DFT results

[PBE+D3(BJ)] Hf2SnS6 [C2/m, No. 12], two-dimensional crystal, 2 layers: computed bandgap energy = 1.0 eV